First-principles data

## In4 Pd3 Pt1 in R-3m, neutral H interstitial, cell size N_atoms = 32
LDA results
density of states within about 0.4 eV of the Fermi level: 0.351 states/eV per atom

## As1 C1 Nb1 Ti1 in P-3m1, neutral antisite C on the Ti sublattice, cell size N_atoms = 32
optB88-vdW results
density of states within about 0.4 eV of the Fermi level: 0.412 states/eV per atom

## C6 Cr3 Mo2 W1 in P3m1, substitutional Mn on the Cr site (site 2 of 3), 8.33% Mn doping
r2SCAN results
density of states within about 0.4 eV of the Fermi level: 0.269 states/eV per atom

## ordered Hf2BiSb0.5As0.5 in P-3m1
PBEsol results
density of states within about 0.4 eV of the Fermi level: 0.320 states/eV per atom

## Co3 Pd2 in P-6m2
MACE-MPA-0 (machine-learned potential) results
shear modulus (Hill average): 68.31 GPa
Young's modulus (Hill average): 181.8 GPa
elastic constant C11: 287.6 GPa
elastic constant C12: 145.7 GPa
elastic constant C13: 106.2 GPa
elastic constant C33: 321.0 GPa

## C3 Hf3 N4 Ti4 in I4mm
r2SCAN results
formation energy: -1.55 eV/atom

## Ca2Pd3 in P4/mbm
PBEsol results
remark: without LO-TO splitting
highest zone-center phonon: 261 cm-1

## C1 Cr1 Ga1 Nb1 in P6_3mc, substitutional Se on the C site, 1 out of 8
r2SCAN results
density of states within about 0.4 eV of the Fermi level: 0.648 states/eV per atom

## Ba2 Co1 O6 U1 in Fm-3m, substitutional In on the Co site, 1 out of 4
optB86b-vdW+U+SOC results
remark: doubtful
density of states within about 0.4 eV of the Fermi level: 0.304 states/eV per atom

## ordered Mg0.25Zn0.75Se0.5Te0.5 in P3m1, substitutional Fe on the Zn site (next to 1 Se and 3 Te), 1 out of 12
r2SCAN results
lattice constant a: 4.204 Å
lattice constant c: 13.98 Å
mean distance from the doped site to its 4 nearest neighbours: 2.573 Å
change in volume per atom: -0.020 %

## ordered Cd0.125Zn0.875S0.875Se0.125 in P3m1
HSE06 results
theoretical widest gap near the Fermi level: 1.811 eV
theoretical gap between filled and empty levels: 1.811 eV

## Hf2 Na1 O6 Zr1 in Cm
SevenNet-0 (machine-learned potential) results
shear modulus (Hill average): 47.24 GPa
Young's modulus (Hill average): 117.6 GPa
highest zone-centre vibration of the computed cell: 485.4 cm⁻¹
Poisson's ratio (Hill average): 0.244
longitudinal speed of sound in a polycrystal: 4.380 km/s
transverse speed of sound in a polycrystal: 2.547 km/s

## Ga4 Pt1 Rh1 in P4/mmm, neutral Rh monovacancy, vs. pure elements, 48 atoms/cell
r2SCAN results
remark: doubtful
formation energy: 1.64 eV

## magnesium aluminium oxide in Cmcm, substitutional As on the O site (next to 4 Al), 1 out of 40
HSE06 results
lattice constant a: 2.821 Å
lattice constant b: 9.329 Å
lattice constant c: 9.430 Å
mean distance from the doped site to its 4 nearest neighbours: 2.269 Å
change in volume per atom: 4.396 %

## ordered Hf1.5Zr0.5N in P-3m1, neutral N self-interstitial, cell size N_atoms = 36
PBEsol results
density of states within about 0.4 eV of the Fermi level: 0.572 states/eV per atom

## WC-type niobium(III) nitride in P-6m2
HSE06 results
density of states within about 0.4 eV of the Fermi level: 0.053 states/eV per atom

## Cu2 Mo1 Pt9 in P4/mmm, neutral antisite Pt on the Cu sublattice, cell size N_atoms = 48
OFR2 results
density of states within about 0.4 eV of the Fermi level: 1.009 states/eV per atom

## Ga2 In5 Se2 Te5 in P1, neutral Se monovacancy (next to 6 In), cell size N_atoms = 42
r2SCAN results
density of states within about 0.4 eV of the Fermi level: 0.347 states/eV per atom

## (100)-oriented Te1 Ti2 surface in I4/mmm, 8.7 Å thick film
r2SCAN+SOC results
density of states within about 0.2 eV of the Fermi level: 0.910 states/eV per atom

## ordered Hf0.75Ti0.25SeTe in P3m1, neutral antisite Ti on the Te sublattice (site 2 of 4), vs. pure elements, 36 atoms/cell
PET-OMat-S (machine-learned potential) results
remark: doubtful: it includes the strain energy of another functional's geometry
formation energy: 2.64 eV

## Bi1 Hf1 Pd1 in P-62m
PET-OMat-S (machine-learned potential) results
formation energy: -0.19 eV/atom

## Sr2Pd6BSi in R-3m, La substituting for Sr, 1 in 8
HSE06 results
substitution energy: -0.75 eV

## N1 Ti1 Zr2 in Immm, neutral Ti self-interstitial, cell size N_atoms = 36
PBEsol results
density of states within about 0.4 eV of the Fermi level: 0.792 states/eV per atom

## (110)-oriented Ni1 Pt1 Sc1 Sn1 surface in F-43m, 6.8 Å thick film
SOGGA results
work function: 3.98 eV

## Hg2 Po1 Te1 in P4/mmm, substitutional Sn on the Po site, 1 out of 8
r2SCAN+SOC results
remark: doubtful: it includes the strain energy of another functional's geometry
substitution energy: 0.38 eV

## ordered Zr0.4Ti0.6C in R-3m, neutral C monovacancy (site 2 of 3), vs. pure elements, 40 atoms/cell
PBEsol results
formation energy: 1.00 eV

## Nb1 S2 Se2 Sn1 in C2/m
r2SCAN+D3(BJ) results
lattice constant a: 13.49 Å
lattice constant b: 3.590 Å
lattice constant c: 6.598 Å
density: 5.107 g/cm³
mean distance to the nearest neighbour: 2.556 Å
β of the conventional cell: 118.0 °

## Al1 Nb1 Ni1 Ru1 in F-43m, substitutional Au on the Ru site, 1 out of 8
PBEsol results
density of states within about 0.4 eV of the Fermi level: 0.884 states/eV per atom

## (11-20)-oriented ordered AlP0.5Sb0.5 surface in R3m, 8.2 Å thick film
PBEsol results
surface energy: 0.62 J/m2

## (10-10)-oriented Al1 Cu5 surface in P-62m, 11.5 Å thick film
HSE06 results
density of states within about 0.2 eV of the Fermi level: 0.271 states/eV per atom

## (100)-oriented Ba1 Cu2 Sb2 surface in P4/nmm, 6.9 Å thick film
r2SCAN results
work function: 3.89 eV

## Cu1 Ge1 Sr1 in I4_1md
r2SCAN results
volume: 22.9 Å³/atom